Calculated properties

DFT-r2SCAN predicts that tetragonal SrPd2Si2 in I4/mmm has a volume of 18.5 Å³/atom.

DFT-r2SCAN predicts that cubic Laves phase LuFe2 has a formation energy of -0.06 eV/atom.